DFT results

r²SCAN+rVV10 run on Hg3ZnS4 in P-43m finished: mean on site force constant (Hg) = 71 N/m, mean on site force constant (Zn) = 101 N/m, mean on site force constant (S) = 125 N/m
DFT (r2SCAN) run on Y4GeO8 in Pnma, no. 62 finished: mean on site force constant (Y) = 246 N/m, mean on site force constant (Ge) = 574 N/m, mean on site force constant (O) = 202 N/m
r²SCAN+rVV10 run on C8H9F8N4NiSb in P4/nmm, no. 129 finished: mean on site force constant (Ni) = 204 N/m, mean on site force constant (Sb) = 821 N/m, mean on site force constant (C) = 833 N/m, mean on site force constant (N) = 655 N/m, mean on site force constant (H) = 221 N/m, mean on site force constant (F) = 150 N/m
r²SCAN+rVV10 run on vacancy-ordered double perovskite Rb2PdCl6 finished: mean on site force constant (Rb) = 27 N/m, mean on site force constant (Pd) = 371 N/m, mean on site force constant (Cl) = 82 N/m
r²SCAN+U run on Ca2MnO3 in Immm finished: mean on site force constant (Ca) = 166 N/m, mean on site force constant (Mn) = 97 N/m, mean on site force constant (O) = 124 N/m
DFT (r2SCAN) run on LaAs2P in Pm finished: mean on site force constant (La) = 123 N/m, mean on site force constant (As) = 108 N/m, mean on site force constant (P) = 127 N/m
r²SCAN+rVV10 run on Ag2In2TeSe3 in C2, no. 5 finished: mean on site force constant (Ag) = 49 N/m, mean on site force constant (In) = 130 N/m, mean on site force constant (Te) = 116 N/m, mean on site force constant (Se) = 117 N/m
r²SCAN+rVV10 run on barium lanthanum sulfide BaLa2S4 in Pnma, no. 62 finished: mean on site force constant (Ba) = 72 N/m, mean on site force constant (La) = 127 N/m, mean on site force constant (S) = 84 N/m